First-principles data

GGA-PBEsol run on CaB2C2 [I4/mcm] finished: modulus of rigidity (Hill average) = 100.1 GPa, E_VRH = 242.8 GPa, elastic stiffness coefficient c11 = 442.1 GPa, elastic stiffness coefficient c12 = 229.1 GPa, elastic stiffness coefficient c13 = 19.69 GPa
PET-OMAD-S (machine-learned potential) run on Ga3InAs2Sb2 [Pmm2] finished: modulus of rigidity (Hill average) = 27.06 GPa, E_VRH = 69.32 GPa, Poisson's ratio (Voigt–Reuss–Hill average) = 0.281, hardness (Vickers, empirical estimate) = 4.086 GPa, polycrystalline longitudinal elastic wave velocity vl = 4.007 km/s, transverse elastic wave velocity in the polycrystal = 2.212 km/s
PET-OMAD-S (machine-learned potential) run on Sc3InGa2N6 [P3m1] finished: modulus of rigidity (Hill average) = 117.1 GPa, E_VRH = 293.3 GPa, elastic stiffness coefficient c11 = 376.0 GPa, elastic stiffness coefficient c12 = 123.0 GPa, elastic stiffness coefficient c13 = 93.21 GPa, elastic stiffness coefficient c33 = 402.7 GPa
MACE-MPA-0 (machine-learned potential) run on Ti2AlRh [P4/mmm] (remark: doubtful: it relaxed to a cell whose proportions differ from the given one's by over 8%) finished: modulus of rigidity (Hill average) = 34.72 GPa, E_VRH = 96.58 GPa, elastic stiffness coefficient c11 = 159.5 GPa, elastic stiffness coefficient c12 = 141.4 GPa, elastic stiffness coefficient c13 = 135.6 GPa, elastic stiffness coefficient c33 = 187.5 GPa
GFN1-xTB (tight binding) run on In2Al3P5 [I-4m2] finished: modulus of rigidity (Hill average) = 29.88 GPa, E_VRH = 78.53 GPa, elastic stiffness coefficient c11 = 115.8 GPa, elastic stiffness coefficient c12 = 39.07 GPa, elastic stiffness coefficient c13 = 57.85 GPa, elastic stiffness coefficient c33 = 92.20 GPa
PET-OMat-S (machine-learned potential) run on CdScAsSe [R3m] finished: modulus of rigidity (Hill average) = 9.19 GPa, E_VRH = 25.99 GPa, elastic stiffness coefficient c11 = 62.86 GPa, elastic stiffness coefficient c12 = 43.25 GPa, elastic stiffness coefficient c13 = 42.27 GPa, elastic stiffness coefficient c33 = 71.77 GPa
PBEsol+U run on TiSiO4 [I-4m2] finished: modulus of rigidity (Hill average) = 91.51 GPa, E_VRH = 239.8 GPa, elastic stiffness coefficient c11 = 379.5 GPa, elastic stiffness coefficient c12 = 123.7 GPa, elastic stiffness coefficient c13 = 147.9 GPa
GGA-PBEsol run on Cd2HgSSe2 [Cmc21] finished: modulus of rigidity (Hill average) = 15.25 GPa, E_VRH = 41.82 GPa, Poisson's ratio (Voigt–Reuss–Hill average) = 0.372, polycrystalline longitudinal elastic wave velocity vl = 3.450 km/s, transverse elastic wave velocity in the polycrystal = 1.559 km/s
PET-MAD-S 1.6 (machine-learned potential) run on CsLi2AsBr6 [R-3] finished: modulus of rigidity (Hill average) = 7.16 GPa, E_VRH = 18.36 GPa, elastic stiffness coefficient c11 = 30.72 GPa, elastic stiffness coefficient c12 = 8.61 GPa, elastic stiffness coefficient c13 = 6.96 GPa, elastic stiffness coefficient c33 = 21.96 GPa
PET-OMAD-S (machine-learned potential) run on ScAuZnIn [F-43m] finished: modulus of rigidity (Hill average) = 19.70 GPa, E_VRH = 55.21 GPa, elastic stiffness coefficient c11 = 99.64 GPa, elastic stiffness coefficient c12 = 89.77 GPa, elastic stiffness coefficient c44 = 44.75 GPa, Poisson's ratio (Voigt–Reuss–Hill average) = 0.401
GGA-PBEsol run on KLiO [P4/nmm] finished: modulus of rigidity (Hill average) = 25.24 GPa, E_VRH = 61.50 GPa, elastic stiffness coefficient c13 = 26.92 GPa, elastic stiffness coefficient c33 = 30.81 GPa, elastic stiffness coefficient c44 = 26.34 GPa
MACE-MPA-0 (machine-learned potential) run on RbBiSeTe [R3m] finished: modulus of rigidity (Hill average) = 12.87 GPa, E_VRH = 32.35 GPa, elastic stiffness coefficient c11 = 47.49 GPa, elastic stiffness coefficient c12 = 13.24 GPa, elastic stiffness coefficient c13 = 12.04 GPa, elastic stiffness coefficient c33 = 33.14 GPa
r²SCAN run on BaSO3 [P2_1/m] finished: modulus of rigidity (Hill average) = 29.03 GPa, E_VRH = 74.24 GPa, Poisson's ratio (Voigt–Reuss–Hill average) = 0.279, polycrystalline longitudinal elastic wave velocity vl = 4.622 km/s, transverse elastic wave velocity in the polycrystal = 2.561 km/s
r²SCAN run on CdO [P6_3/mmc] finished: modulus of rigidity (Hill average) = 24.82 GPa, E_VRH = 69.66 GPa, total energy with respect to the NaCl-type structure = 49.86 meV per atom, Poisson's ratio (Voigt–Reuss–Hill average) = 0.404, polycrystalline longitudinal elastic wave velocity vl = 4.725 km/s, transverse elastic wave velocity in the polycrystal = 1.900 km/s
MACE-MPA-0+D3(BJ) (machine-learned potential) run on CsRbCdBe2O4 [Cm] finished: modulus of rigidity (Hill average) = 22.97 GPa, E_VRH = 60.80 GPa, Poisson's ratio (Voigt–Reuss–Hill average) = 0.324, polycrystalline longitudinal elastic wave velocity vl = 4.069 km/s, transverse elastic wave velocity in the polycrystal = 2.077 km/s, Debye temperature (elastic) = 285.4 K
GGA-PBEsol run on Y2C3N6 [C2/m] finished: modulus of rigidity (Hill average) = 45.72 GPa, E_VRH = 120.3 GPa, Poisson's ratio (Voigt–Reuss–Hill average) = 0.316, polycrystalline longitudinal elastic wave velocity vl = 6.865 km/s, transverse elastic wave velocity in the polycrystal = 3.560 km/s